α-CaF$_2$, substitutional phosphorus impurity at the fluorine site | DD-RSH-CAM | distance from the P atom to its nearest neighbour, F (charge +6): 1.57 Å | displacement of the P atom from the lattice site (charge +6): 0.00 Å | distance from the P atom to its nearest neighbour, F (charge +4): 1.59 Å | displacement of the P atom from the lattice site (charge +4): 1.94 Å | distance from the P atom to its nearest neighbour, F (charge +2): 1.67 Å | displacement of the P atom from the lattice site (charge +2): 0.26 Å
single vanadium adatom on an unsupported perfect monolayer of h-BN, saddle-point geometry for through-sheet diffusion | r²SCAN+rVV10 | distance from the sheet's mid-plane: 0.20 Å | Bader charge of V: 1.42 e | Hirshfeld moment of V: 2.00 μB | net spin moment: 3 μB | shortest V-N distance: 1.82 Å | shortest V-B distance: 2.18 Å
polar orthorhombic (Pca21) Hf0.5Zr0.5O2 with Al on 12.5% of the cation sites and compensating vacancies on 3.12% of the O sites, (001) film at 0% biaxial strain, one quasi-random Hf14Zr14Al4O62 cell | r²SCAN+rVV10 (remark: a more distorted form of the stress-free polar phase is lower) | effective coordination number of O: 3.1 | mean bond length of O: 2.088 Å
bare Ru(0001), band of the rock of CH3 bonded to Ru and Si (mixed with the rock of CH3 bonded to Si; the highest in wavenumber of 3 such; one mode per cell) at the reacting site before the step Cl* + SiMe3* → SiMe3Cl (earlier: SiMe3Cl dissociates at its bond to Cl), 1.0 nm² cell | PBEsol (remark: not checked against measurements) | infrared intensity (per cell, field normal to the surface): 33 km/mol
isolated system of one neutral sodium atom and one neutral iodine atom, lowest-lying state found, classical elastic scattering, repulsive part of the interaction, vs. relative kinetic energy | scalar-relativistic LDA (remark: not checked against measurements) | momentum-transfer cross section (at 100 eV): 3.67 Å² | momentum-transfer cross section (at 300 eV): 2.21 Å² | momentum-transfer cross section (at 1000 eV): 1.11 Å² | momentum-transfer cross section (at 3000 eV): 0.519 Å²
amorphous mixed oxide of indium, gallium and zinc in the atomic proportions 5:1:6, In atom (neighbours O at 2.07, 2.07, 2.13, 2.20 and 2.31 Å; nearest metal Ga at 3.21 Å; 3.05 Å from the defect) at interstitial H (charge 0; as H on metal; nearest metals Zn at 1.7 Å, Zn at 1.8 Å, Ga at 2.9 Å, In at 3.0 Å and Zn at 3.1 Å) | r2SCAN (remark: a learned potential made the glass; the structure isn't a minimum in HSE06; this method's Ga and In couplings were 30 to 70% too small in two measured radicals; the isotropic part lacks core polarization; this form is never the stable one in HSE06) | isotropic ¹¹⁵In hyperfine coupling: -44.1 MHz | principal ¹¹⁵In hyperfine value (smallest in size): -42.7 MHz | principal ¹¹⁵In hyperfine value (middle in size): -44.0 MHz | principal ¹¹⁵In hyperfine value (largest in size): -45.5 MHz
the gas-phase dissociative ionization e⁻ + SiH2ClBr → SiHClBr + H⁺ + 2 e⁻ | r²SCAN-D4//ωB97X-D3(BJ) (remark: not checked against measurements) | thermochemical threshold energy at 0 K: 17.23 eV
β-SiC, substitutional iridium impurity at the silicon site, charge state +1, free-carrier scattering neglected, defect concentration 1 × 10²⁰ cm⁻³ | HSE06 (partly with r²SCAN force constants) + T-matrix and Boltzmann transport (remark: the same calculation in r2SCAN missed its lab check on dopants that give free carriers; from a small supercell, whose images affect the defect strongly) | mean phonon-defect scattering rate from the mass change alone (2 THz): 3.7 ns⁻¹ | mean phonon-defect scattering rate from the mass change alone (3 THz): 48 ns⁻¹ | mean phonon-defect scattering rate from the mass change alone (4 THz): 720 ns⁻¹ | mean phonon-defect scattering rate from the mass change alone (6 THz): 130 ns⁻¹ | mean phonon-defect scattering rate from the mass change alone (8 THz): 66 ns⁻¹ | mean phonon-defect scattering rate from the mass change alone (12 THz): 64 ns⁻¹
InAs(110) surface without adsorbates, reaction Ga(CH3)3(g) → Ga(CH3)2* + CH3* (dissociative adsorption; Ga(CH3)2 goes to the As atom and CH3 to the In atom) at two bonded surface atoms (bare In and bare As), 1.57 nm² simulation cell | HSE06-D3(BJ)//r²SCAN+rVV10 (remark: r2SCAN+rVV10 missed its lab check on barriers) | activation barrier (from the adsorbed state): 0.43 eV | transition-state energy (relative to the separated reactants): -0.76 eV | reverse barrier: 0.60 eV | overall barrier (largest rise from any state to a later one): 0.43 eV
gaseous tris(N,N'-diisopropylformamidinato)yttrium (Y(iPr-fmd)3), C atom (bonded to H, 2 N and Y; one of 3 alike), isolated, in vacuum | r²SCAN ΔSCF on r²SCAN+rVV10 geometries (remark: its lab check passed, but lacked some of these elements) | core-level C 1s binding energy (from the vacuum level, calibrated to one measured line): 291.43 eV | core-level C 1s binding-energy shift (relative to C bonded to 4 H in gaseous CH4): 0.59 eV | initial-state part of the C 1s shift (relative to C bonded to 4 H in gaseous CH4): 2.15 eV | final-state (screening) part of the C 1s shift (relative to C bonded to 4 H in gaseous CH4): -1.56 eV
Si(001)-2×1 without spectator adsorbates, band of the Si-H stretch of SiH bonded to three Si (one mode per cell) at the reacting site before the step Cl* + H* → HCl(g) (at the two atoms of one dimer (Si-Cl and Si-H)), slab model with a cell area of 2.4 nm² | r²SCAN+rVV10 | harmonic wavenumber: 2173 cm-1 | anharmonic wavenumber (Morse estimate): 2093 cm-1 | harmonic wavenumber with D in place of H: 1563 cm-1
indium zinc oxide (amorphous, 5 In per 1 Zn), O atom (bonded to 2 In and 1 Zn; to 3 In and 1 Zn without the defect; 3.99 Å from the defect) at an O vacancy holding one H (charge +1; as H on metal; the missing O was bonded to 4 In and 1 Zn; nearest metals Zn at 1.9 Å, In at 2.4 Å, In at 2.6 Å, In at 2.8 Å and In at 2.8 Å) | HSE06 on r²SCAN geometries (remark: such values missed their lab check; a learned potential made the glass) | quadrupole coupling C_Q of ¹⁷O: 4.38 MHz
reaction TiCl4* + Si* → TiCl3* + SiCl* on Si-terminated C54-TiSi2(111) | RPBE//rev-vdW-DF2 (remark: this method puts whole depositions too far uphill; the surface itself rearranges) | reaction energy (each species adsorbed separately): -0.43 eV
complex of F with a Ge dangling bond (three Ge neighbors) in the vicinity of the Ge(001)/Al$_2$O$_3$ interface, 0.3 Å beneath the top (001) surface of Ge in contact with Al$_2$O$_3$, interface 1 | HISS (remark: one site in one model; shallow levels aren't counted; a lower structure may be missing; the passivant also bonds to other atoms; includes a wider rearrangement of the stack) | stable charge across the gap of Ge: 0.00 e
bare Pnma-NiSi(010) (shortest cell edge along b), surface Ni atom (bonded to 4 Si, and to Mg of the adsorbate; level with the adsorbate-free surface's top heavy atom) beside reacted MgCp2 (split into C5H5Mg (on Ni) and C5H5 (on Ni and Si)), areal coverage of 0.89 per square nanometer | RPBE ΔSCF on r²SCAN+rVV10 geometries (remark: its lab check passed, but had no case like this; the thin slab distorts; the surface is metastable, as it has a lower form; other products may be lower) | core-level Ni 2p3/2 binding-energy shift (relative to the substrate's own line): -0.63 eV
an isolated pair of neutral V and Cr atoms, lowest electronic state found, classical scattering by the repulsive part of the potential, by centre-of-mass energy | scalar-relativistic r²SCAN (remark: not checked against measurements) | momentum-transfer cross section (at 100 eV): 2.76 Å² | momentum-transfer cross section (at 300 eV): 1.76 Å² | momentum-transfer cross section (at 1000 eV): 0.984 Å² | momentum-transfer cross section (at 3000 eV): 0.488 Å²
Si$_{0.5}$Ge$_{0.5}$(100)-(2×1) slab whose dimer atoms each carry one H, surface Si atom (bonded to Si and 2 Ge, and to Hf of the adsorbate; 0.1 Å above the adsorbate-free surface's top heavy atom) beside the adsorbed product of the step Si-H* + Hf(NMe2)4 → Si-Hf(NMe2)3* + HNMe2, areal coverage of 0.82 per square nanometer | r²SCAN+rVV10 (remark: one random arrangement of the alloy; the product may have lower forms) | bond length Si-Si: 2.38 Å | shortest bond length Si-Ge: 2.42 Å | longest bond length Si-Ge: 2.47 Å | bond length Si-Hf (to the adsorbate): 2.76 Å
amorphous form of InGaZnO$_4$, O atom (bonded to 1 In, 1 Ga and 1 Zn; 2.77 Å from the defect) at an O vacancy holding one H (charge -1; as H on metal; the missing O was bonded to 2 Ga and 1 Zn; nearest metals Ga at 1.9 Å, Zn at 2.1 Å, Ga at 2.7 Å, Ga at 3.1 Å and Zn at 3.4 Å) | r2SCAN (remark: such values missed their lab check; a learned potential made the glass; it may ionize in a larger cell; metals trap two of the electrons, and in HSE06 such forms are almost never as stable as charge +1) | quadrupole coupling C_Q of ¹⁷O: 4.14 MHz | field-gradient asymmetry η: 0.54
Si–Si bond cleavage by water in the presence of aqueous ethylenediamine in the Si model cluster Si(SiH$_3$)F$_2$-SiH$_3$, extra explicit waters: 3, etchant: 1 M, mechanism: associative | ωB97M-V/SMD//B3LYP-D4 (remark: this method missed its lab check; the change with temperature is unreliable) | Gibbs energy barrier at 80 °C (largest rise from the reactants or any minimum reached first): 43.0 kJ/mol | log10 of the Eyring rate per bond in s⁻¹ (80 °C, 1 mol/L of etchant): 6.5
PbCdNa$_2$ (No. 216), r2SCAN lattice parameters and atomic positions | LAK | product ρλ of resistivity and mean free path (constant mean free path): 65.7 ×10⁻¹⁶ Ω m²
the gas-phase dissociative electron attachment e⁻ + Al(CH2tBu)Cl2 → AlCl2⁻ + CH2tBu | B2GP-PLYP-D3(BJ)//ωB97X-D3(BJ) (remark: not checked against measurements) | thermochemical threshold energy at 0 K: 1.14 eV
interstitial Mo in borosilicate glass at 4 B : 15 Si, in charge state +3, E$_F$ = (E$_{VBM}$ + E$_{CBM}$)/2, averaged over the most favourable site per cell | PBEsol on r²SCAN geometries (remark: not checked against measurements; the glass is a bond-switching model) | solution energy (against bulk Mo): 9.49 eV | solution energy (against a free Mo atom): 2.38 eV
interstitial Cu impurity in hydrogenated silicon carbonitride dielectric (amorphous SiCN:H, [H] = 21 at.%), in the -1 charge state, mean over the most stable site of each cell | r2SCAN (remark: this method missed its lab check; the glass is a bond-switching model; the guest binds to a flaw of the glass in some cells) | distance from Cu to its nearest atom: 1.62 Å
W-doped Σ19 (116)[1-10] symmetric tilt grain boundary in bcc Mo, 0.61 nm² per solute atom | r2SCAN (remark: only its sign was checked against measurements) | Rice-Wang change in the work of separation per solute atom (negative if embrittling) (solute at its most stable site on either fracture surface): 0.00 eV | change in the work of separation per area (solute at its most stable site on either fracture surface): 0.00 J/m²